First-principles data

Compound, Symmetry, Functional, min. optical phonon freq. at Γ (imag. as negative) [1/cm]
Bi6In2N, "Fm-3m, no. 225", MACE-MPA-0 (machine-learned potential), -136.9